Relaxed structures from a DFT study of the Sb vacancy at the Sb core of the 30° Shockley partial in AlSb (F-43m)

They can include metastable forms and reference structures, such as a clean host or a free molecule. Learned potentials proposed many of the starting structures, and made any amorphous part.

The defect in the dipole's cell (Al288Sb287, charge -1), relaxed in r2SCAN:
575
Lattice="23.3494 -21.4254 1.0394 22.1577 21.4254 -0.9375 0 0 17.4789" pbc="T T T"
Sb 13.615 10.227 -0.404
Al 16.153 11.117 -0.265
Al 31.303 11.189 -0.337
Sb 18.713 6.664 -0.217
Sb 26.313 6.682 -0.18
Al 21.245 7.554 -0.181
Al 28.826 7.58 -0.24
Sb 21.23 10.23 -0.191
Sb 28.802 10.257 -0.242
Al 23.757 11.126 -0.186
Sb 16.187 13.803 -0.234
Al 18.726 14.693 -0.154
Al 26.291 14.701 -0.182
Al 26.38 4.006 -0.122
Sb 23.77 13.8 -0.144
Sb 18.797 17.371 -0.057
Sb 26.33 17.368 -0.095
Al 21.337 18.28 -0.028
Al 29.271 -3.118 0.25
Al 14.139 -3.162 0.286
Sb 31.916 -7.572 0.421
Al 11.654 -6.676 0.426
Sb 11.637 -4.01 0.36
Sb 34.467 -3.913 0.416
Al 34.448 -6.62 0.524
Sb 9.154 -7.576 0.642
Al 6.679 -3.13 0.769
Al 37.029 -3.067 0.913
Sb 6.59 -0.469 1.121
Al 4.173 0.502 1.07
Sb 44.903 -0.463 1.182
Al 42.403 0.444 1.241
Sb 4.608 3.144 1.344
Sb 37.196 -0.404 1.372
Al 7.207 3.945 1.438
Sb 7.25 6.641 1.507
Al 37.575 4.089 1.615
Sb 37.616 6.753 1.65
Sb 10.143 -0.518 1.747
Al 9.801 7.51 1.694
Sb 12.425 3.052 1.837
Sb 35.069 3.264 1.809
Al 32.585 7.645 1.8
Sb 32.567 10.309 1.823
Al 12.347 11.154 1.757
Sb 14.904 6.666 1.866
Sb 30.094 6.695 1.935
Sb 17.431 10.237 1.934
Al 14.943 3.984 1.951
Al 30.155 4.016 2.001
Sb 22.518 6.667 2.013
Al 17.438 7.557 1.957
Al 25.04 7.559 2.005
Sb 25.015 10.233 1.996
Al 19.964 11.125 1.992
Al 27.533 11.13 1.953
Sb 19.986 13.804 2.033
Sb 27.529 13.8 1.991
Sb 32.741 -0.45 2.119
Al 12.608 0.384 2.141
Sb 20.052 3.107 2.055
Sb 27.649 3.113 2.065
Al 22.579 3.992 2.073
Al 22.516 14.699 2.052
Sb 22.574 17.375 2.149
Al 25.102 18.285 2.12
Sb 17.646 -0.453 2.221
Sb 25.295 -0.458 2.209
Al 20.171 0.436 2.207
Al 27.807 0.438 2.176
Sb 20.4 -18.3 2.399
Al 22.921 -17.393 2.368
Sb 22.994 -14.717 2.445
Al 22.992 -6.688 2.44
Sb 22.928 -4.015 2.36
Al 17.862 -3.119 2.376
Al 25.449 -3.13 2.372
Al 17.972 -13.802 2.502
Al 25.524 -13.829 2.46
Sb 25.551 -11.151 2.483
Sb 17.977 -11.132 2.521
Al 28.087 -10.273 2.534
Al 20.495 -10.248 2.477
Sb 20.473 -7.575 2.45
Sb 28.078 -7.592 2.498
Al 15.416 -6.695 2.526
Sb 15.372 -4.032 2.477
Sb 30.568 -4.015 2.477
Al 10.336 -3.092 2.512
Al 33.094 -3.076 2.531
Al 12.918 -10.21 2.639
Sb 12.886 -7.53 2.636
Al 30.611 -6.695 2.58
Al 35.056 0.724 2.62
Sb 33.171 -11.209 2.687
Sb 35.719 -7.568 2.74
Al 7.882 -6.726 2.846
Sb 7.888 -4.07 2.916
Al 38.269 -6.708 2.98
Sb 38.329 -4.026 3.073
Al 40.892 -3.146 3.176
Al 8.102 0.447 3.17
Sb 3.059 -0.458 3.285
Al 0.572 0.455 3.331
Sb 41.153 -0.474 3.41
Al 38.656 0.403 3.508
Sb 8.477 3.08 3.649
Sb 38.799 3.107 3.749
Al 36.358 7.643 3.845
Sb 11.073 6.601 3.923
Al 11.066 3.894 3.954
Al 33.865 4.191 4.002
Sb 33.824 6.832 3.991
Al 13.606 7.543 4.028
Sb 13.614 10.241 3.972
Al 31.308 11.157 4.034
Al 28.828 7.576 4.126
Sb 28.797 10.248 4.127
Al 16.153 11.131 4.109
Sb 16.179 13.817 4.142
Sb 16.241 3.104 4.17
Sb 31.422 3.115 4.173
Al 18.775 3.992 4.228
Al 26.376 3.998 4.243
Sb 18.718 6.669 4.157
Sb 26.314 6.674 4.186
Al 21.248 7.556 4.193
Sb 21.231 10.233 4.179
Al 23.756 11.125 4.186
Sb 23.769 13.802 4.228
Al 18.721 14.697 4.222
Al 26.291 14.7 4.194
Al 31.518 0.416 4.326
Sb 23.863 3.106 4.266
Sb 18.78 17.375 4.326
Sb 26.337 17.377 4.285
Sb 21.502 -0.455 4.379
Sb 29.017 -0.46 4.406
Al 16.333 0.434 4.388
Al 24.013 0.434 4.377
Al 21.319 18.279 4.35
Al 21.654 -3.125 4.533
Sb 13.788 -0.469 4.459
Sb 24.162 -18.291 4.551
Al 19.145 -17.4 4.599
Al 26.7 -17.385 4.572
Al 21.733 -13.825 4.637
Sb 24.263 -7.583 4.634
Al 19.205 -6.688 4.632
Sb 19.146 -4.016 4.554
Sb 26.734 -4.027 4.579
Al 14.065 -3.128 4.631
Al 29.258 -3.124 4.625
Sb 19.214 -14.721 4.67
Sb 26.783 -14.71 4.653
Al 29.333 -13.848 4.719
Sb 29.367 -11.159 4.732
Sb 21.754 -11.147 4.66
Al 16.718 -10.251 4.715
Al 24.279 -10.259 4.663
Sb 16.695 -7.586 4.692
Al 26.793 -6.702 4.667
Sb 14.198 -11.12 4.79
Al 31.909 -10.268 4.847
Sb 31.923 -7.569 4.789
Al 11.607 -6.629 4.829
Sb 11.535 -3.927 4.791
Sb 34.488 -3.909 4.781
Al 34.457 -6.619 4.889
Sb 9.131 -7.603 5.012
Al 6.703 -3.157 5.154
Al 35.116 0.724 5.237
Al 37.073 -3.098 5.263
Sb 6.919 -0.48 5.38
Al 4.415 0.459 5.433
Sb 44.816 -0.464 5.596
Sb 37.433 -0.469 5.722
Al 42.321 0.448 5.656
Sb 4.626 3.134 5.708
Al 7.182 4.016 5.801
Sb 7.246 6.693 5.884
Al 37.601 4.096 5.951
Sb 37.62 6.761 6.011
Sb 35.111 3.245 6.132
Al 9.8 7.54 6.072
Al 12.349 11.17 6.132
Sb 12.391 3.043 6.224
Sb 14.896 6.658 6.242
Al 32.575 7.641 6.205
Sb 32.563 10.298 6.211
Al 14.936 3.972 6.326
Al 30.141 4.013 6.339
Sb 30.083 6.69 6.306
Al 17.435 7.553 6.327
Sb 17.428 10.234 6.303
Al 27.531 11.117 6.325
Sb 20.073 3.11 6.427
Sb 27.636 3.109 6.436
Al 22.593 3.995 6.444
Sb 22.525 6.669 6.383
Al 25.046 7.556 6.373
Sb 25.013 10.229 6.367
Al 19.963 11.122 6.363
Sb 19.987 13.8 6.402
Sb 27.519 13.786 6.369
Al 22.516 14.696 6.423
Sb 17.726 -0.457 6.536
Sb 32.958 -0.39 6.471
Al 20.231 0.439 6.545
Sb 22.574 17.373 6.515
Al 25.098 18.286 6.493
Sb 25.257 -0.464 6.593
Al 27.759 0.435 6.573
Al 22.906 -17.39 6.744
Sb 22.928 -4.019 6.731
Al 17.867 -3.126 6.722
Al 25.446 -3.135 6.744
Al 12.643 0.411 6.748
Sb 20.381 -18.296 6.775
Sb 22.988 -14.714 6.818
Al 25.518 -13.817 6.836
Al 20.496 -10.25 6.848
Sb 20.471 -7.577 6.821
Al 22.991 -6.693 6.812
Sb 15.368 -4.037 6.786
Sb 30.593 -3.993 6.841
Al 17.979 -13.805 6.869
Sb 17.98 -11.137 6.891
Sb 25.552 -11.14 6.855
Al 28.09 -10.263 6.906
Sb 28.088 -7.58 6.868
Al 15.42 -6.707 6.873
Al 30.625 -6.68 6.948
Al 33.124 -3.042 6.888
Al 12.928 -10.265 6.985
Sb 12.91 -7.603 6.954
Sb 33.173 -11.187 7.062
Sb 35.718 -7.556 7.115
Al 10.373 -3.26 7.141
Al 7.873 -6.757 7.226
Sb 7.868 -4.101 7.325
Al 38.267 -6.697 7.365
Sb 38.315 -4.014 7.473
Al 40.879 -3.132 7.564
Sb 3.119 -0.455 7.592
Al 0.626 0.456 7.655
Al 7.983 0.482 7.664
Sb 10.359 -0.655 7.811
Sb 41.066 -0.455 7.845
Al 38.557 0.48 7.973
Sb 8.457 3.113 7.999
Sb 38.781 3.159 8.134
Al 36.357 7.632 8.218
Al 11.059 3.912 8.345
Al 33.861 4.068 8.348
Sb 11.068 6.614 8.297
Sb 13.616 10.244 8.342
Sb 33.847 6.741 8.354
Al 13.605 7.547 8.402
Al 31.295 11.151 8.41
Sb 16.269 3.106 8.537
Sb 31.385 3.139 8.533
Sb 18.728 6.68 8.526
Al 28.821 7.562 8.502
Sb 28.79 10.233 8.501
Al 16.158 11.128 8.48
Sb 16.191 13.812 8.51
Al 31.599 0.474 8.613
Sb 23.862 3.104 8.644
Al 18.791 4.006 8.594
Al 26.377 3.998 8.619
Sb 26.306 6.671 8.561
Al 21.256 7.562 8.563
Sb 21.232 10.237 8.552
Al 23.758 11.125 8.559
Sb 23.764 13.801 8.602
Al 18.733 14.699 8.592
Al 26.283 14.694 8.571
Sb 29.089 -0.451 8.739
Al 16.564 0.446 8.747
Sb 18.806 17.377 8.689
Sb 26.312 17.368 8.662
Al 21.35 18.283 8.726
Sb 14.113 -0.5 8.809
Sb 21.474 -0.455 8.769
Al 23.987 0.431 8.764
Sb 24.169 -18.29 8.914
Al 26.705 -17.388 8.934
Sb 19.139 -4.018 8.915
Sb 26.742 -4.021 8.949
Al 21.647 -3.125 8.899
Al 19.146 -17.394 8.983
Sb 19.213 -14.715 9.046
Sb 26.785 -14.712 9.018
Al 21.734 -13.824 9.013
Sb 21.756 -11.146 9.032
Al 24.282 -10.257 9.038
Sb 24.268 -7.58 9.005
Al 19.197 -6.691 9
Al 26.799 -6.7 9.039
Al 14.149 -3.179 8.993
Al 29.27 -3.12 8.988
Al 29.328 -13.834 9.102
Sb 29.364 -11.15 9.11
Al 16.709 -10.26 9.081
Sb 16.685 -7.592 9.053
Sb 14.184 -11.123 9.175
Al 31.907 -10.267 9.226
Sb 31.917 -7.568 9.164
Al 11.69 -6.858 9.205
Sb 11.715 -4.232 9.186
Sb 34.468 -3.911 9.157
Al 34.449 -6.617 9.266
Sb 9.14 -7.622 9.385
Al 6.661 -3.153 9.541
Al 37.03 -3.065 9.654
Sb 6.718 -0.469 9.8
Al 4.27 0.477 9.843
Sb 44.927 -0.463 9.957
Al 42.419 0.443 9.999
Sb 37.192 -0.402 10.111
Sb 4.609 3.139 10.081
Al 7.177 4.002 10.177
Sb 7.242 6.681 10.261
Al 37.574 4.092 10.355
Sb 37.613 6.756 10.39
Sb 35.067 3.266 10.548
Al 9.799 7.52 10.46
Al 32.582 7.638 10.546
Al 12.347 11.158 10.506
Sb 12.434 3.053 10.58
Sb 14.909 6.67 10.609
Sb 32.566 10.299 10.575
Sb 10.456 -0.678 10.738
Al 14.956 3.988 10.688
Al 30.153 4.011 10.743
Sb 30.091 6.689 10.68
Al 17.443 7.562 10.698
Al 25.044 7.561 10.748
Sb 17.434 10.242 10.677
Sb 25.017 10.235 10.74
Al 19.969 11.13 10.736
Al 27.536 11.128 10.696
Sb 27.536 13.798 10.736
Sb 20.063 3.11 10.804
Sb 27.647 3.111 10.807
Al 22.586 3.997 10.818
Sb 22.522 6.671 10.757
Sb 19.994 13.809 10.779
Al 22.526 14.705 10.803
Sb 25.29 -0.459 10.949
Sb 32.737 -0.451 10.858
Al 12.849 0.418 10.948
Al 27.802 0.436 10.915
Sb 22.595 17.382 10.903
Al 25.129 18.293 10.89
Sb 17.727 -0.461 10.992
Al 20.228 0.44 10.96
Sb 20.403 -18.299 11.144
Al 22.926 -17.396 11.118
Sb 22.926 -4.014 11.099
Al 17.895 -3.131 11.103
Al 25.448 -3.131 11.111
Sb 22.995 -14.718 11.191
Al 17.97 -13.802 11.243
Al 25.527 -13.832 11.212
Sb 25.55 -11.153 11.229
Al 20.493 -10.248 11.216
Sb 20.47 -7.575 11.187
Sb 28.077 -7.594 11.245
Al 22.991 -6.688 11.179
Sb 15.414 -4.063 11.165
Sb 30.565 -4.014 11.217
Sb 17.975 -11.133 11.261
Al 28.087 -10.276 11.29
Al 15.434 -6.726 11.252
Al 30.609 -6.694 11.323
Al 10.435 -3.294 11.319
Al 33.091 -3.076 11.271
Sb 33.172 -11.201 11.439
Al 12.935 -10.271 11.399
Sb 12.926 -7.612 11.419
Al 35.051 0.725 11.358
Sb 35.72 -7.565 11.484
Al 7.89 -6.735 11.591
Al 38.269 -6.707 11.724
Sb 7.914 -4.077 11.668
Sb 38.328 -4.025 11.814
Al 40.892 -3.146 11.919
Al 8.216 0.413 11.88
Sb 3.167 -0.457 12.073
Al 0.649 0.447 12.094
Sb 41.145 -0.474 12.151
Al 38.65 0.405 12.248
Sb 8.503 3.06 12.331
Sb 38.798 3.109 12.49
Al 36.362 7.631 12.598
Al 11.083 3.835 12.74
Al 33.864 4.189 12.744
Sb 11.078 6.56 12.669
Sb 33.825 6.83 12.736
Sb 13.612 10.223 12.715
Al 13.599 7.519 12.776
Al 31.312 11.177 12.784
Sb 16.232 3.088 12.914
Sb 31.421 3.113 12.915
Sb 18.717 6.666 12.898
Sb 26.32 6.681 12.929
Al 21.249 7.559 12.936
Al 28.832 7.586 12.871
Sb 21.238 10.237 12.922
Sb 28.805 10.261 12.871
Al 16.148 11.121 12.852
Al 23.767 11.137 12.931
Sb 16.177 13.809 12.883
Al 26.321 14.723 12.946
Sb 23.869 3.11 13.011
Al 18.767 3.99 12.973
Al 26.38 4.004 12.986
Sb 23.795 13.815 12.974
Al 18.718 14.693 12.964
Sb 26.406 17.4 13.04
Sb 21.519 -0.453 13.144
Sb 29.013 -0.46 13.146
Al 24.025 0.438 13.128
Al 31.514 0.415 13.067
Sb 18.779 17.371 13.066
Al 21.318 18.277 13.092
Sb 13.901 -0.513 13.234
Al 16.405 0.426 13.151
Sb 24.18 -18.295 13.297
Al 19.144 -17.398 13.342
Al 26.723 -17.403 13.326
Sb 19.151 -4.019 13.301
Sb 26.729 -4.025 13.322
Al 14.131 -3.17 13.315
Al 21.658 -3.124 13.276
Sb 19.211 -14.718 13.412
Sb 26.792 -14.725 13.402
Al 21.731 -13.823 13.379
Sb 21.75 -11.145 13.401
Al 24.276 -10.257 13.405
Sb 16.7 -7.584 13.438
Sb 24.259 -7.581 13.376
Al 19.21 -6.69 13.375
Al 26.789 -6.701 13.411
Al 29.255 -3.124 13.366
Al 29.342 -13.869 13.496
Sb 29.37 -11.175 13.49
Al 16.72 -10.25 13.459
Sb 31.92 -7.569 13.532
Sb 34.485 -3.91 13.521
Sb 14.207 -11.136 13.561
Al 31.906 -10.268 13.596
Al 11.642 -6.666 13.592
Al 34.454 -6.619 13.631
Sb 11.625 -3.982 13.582
Sb 9.146 -7.576 13.767
Al 6.787 -3.112 13.928
Al 37.068 -3.099 14.002
Al 35.11 0.724 13.974
Sb 7.211 -0.472 14.249
Al 4.607 0.422 14.23
Sb 44.818 -0.466 14.318
Al 42.322 0.45 14.386
Sb 37.425 -0.47 14.459
Sb 4.668 3.106 14.455
Al 7.247 3.897 14.566
Sb 7.276 6.606 14.641
Al 37.601 4.092 14.695
Sb 37.623 6.756 14.762
Al 9.809 7.518 14.811
Sb 35.111 3.242 14.872
Al 32.578 7.649 14.947
Al 12.346 11.159 14.87
Sb 12.281 2.724 14.972
Sb 14.85 6.552 14.977
Sb 30.088 6.696 15.048
Sb 17.41 10.193 15.042
Sb 32.568 10.308 14.954
Al 14.82 3.825 15.061
Al 30.144 4.018 15.08
Sb 22.537 6.684 15.123
Al 17.392 7.499 15.065
Al 25.06 7.584 15.113
Sb 25.048 10.266 15.107
Al 19.947 11.101 15.101
Al 27.571 11.186 15.066
Sb 19.981 13.784 15.14
Sb 27.611 13.877 15.109
Sb 32.955 -0.391 15.21
Sb 20.073 3.115 15.168
Sb 27.64 3.113 15.177
Al 22.596 4.006 15.185
Al 22.512 14.689 15.16
Sb 22.577 17.367 15.25
Al 25.105 18.28 15.225
Sb 17.731 -0.461 15.317
Sb 25.262 -0.461 15.343
Al 20.233 0.444 15.306
Al 27.763 0.438 15.318
Al 12.251 -0.139 15.375
Sb 20.385 -18.296 15.514
Al 22.913 -17.393 15.483
Sb 15.369 -4.025 15.542
Sb 22.924 -4.016 15.479
Al 17.867 -3.132 15.47
Al 25.443 -3.132 15.487
Sb 22.988 -14.715 15.557
Al 17.977 -13.799 15.611
Al 25.518 -13.821 15.574
Sb 17.978 -11.13 15.638
Sb 25.55 -11.143 15.594
Al 20.495 -10.246 15.591
Sb 20.469 -7.573 15.568
Sb 28.086 -7.582 15.609
Al 15.43 -6.69 15.62
Al 22.988 -6.69 15.554
Sb 30.591 -3.993 15.581
Al 33.122 -3.042 15.628
Al 12.932 -10.25 15.746
Al 28.089 -10.265 15.652
Sb 12.922 -7.587 15.733
Al 30.621 -6.679 15.689
Al 10.652 -2.586 15.729
Sb 33.172 -11.204 15.8
Sb 35.715 -7.564 15.854
Al 7.975 -6.572 15.976
Al 38.261 -6.702 16.103
Sb 8.134 -3.86 16.069
Sb 38.309 -4.018 16.21
Al 40.871 -3.135 16.299
Sb 3.118 -0.46 16.287
Al 0.626 0.46 16.365
Sb 41.056 -0.457 16.569
Al 38.551 0.477 16.706
Al 8.411 0.241 16.814
Sb 8.546 2.965 16.785
Sb 38.782 3.154 16.874
Sb 11.081 6.579 17.018
Al 36.358 7.638 16.964
Al 11.091 3.868 17.059
Al 33.864 4.068 17.087
Sb 33.85 6.742 17.092
Al 13.604 7.527 17.128
Sb 16.23 3.087 17.269
Sb 31.388 3.141 17.272
Al 18.761 3.989 17.326
Al 31.603 0.476 17.355
Sb 23.865 3.109 17.382
Sb 13.93 -0.521 17.496
Sb 21.473 -0.452 17.523
Sb 29.095 -0.45 17.481
Al 16.414 0.424 17.456
Al 23.986 0.436 17.51
Sb 24.18 -18.29 17.649
Al 21.639 -3.124 17.647
Al 19.145 -17.393 17.719
Al 26.723 -17.396 17.665
Sb 26.79 -14.718 17.75
Al 21.732 -13.822 17.749
Sb 24.268 -7.579 17.744
Al 19.194 -6.685 17.749
Sb 19.127 -4.012 17.673
Sb 26.743 -4.018 17.688
Sb 19.212 -14.715 17.784
Al 29.342 -13.865 17.831
Sb 29.369 -11.173 17.843
Sb 21.756 -11.145 17.771
Al 24.281 -10.256 17.775
Al 16.707 -10.243 17.828
Sb 16.679 -7.574 17.81
Al 26.798 -6.696 17.776
Sb 14.186 -11.115 17.927
Al 31.906 -10.272 17.959
